{"formula": "Co4NiCu5", "sg": "Cm, monoclinic", "xc": "EAM (force field)", "remark": "without LO-TO splitting", "highest-frequency Γ mode without LO–TO splitting [cm⁻¹]": 294}
{"formula": "Sr3GeS", "sg": "Pm-3m, cubic", "xc": "PBEsol+SOC", "remark": "without LO-TO splitting", "highest-frequency Γ mode without LO–TO splitting [cm⁻¹]": 303}